CsSn2Cl5 (space group I4/mcm, No. 140)
functional: r²SCAN+rVV10
calculated Kane energy E_P of the lowest direct interband transition: 3.02 eV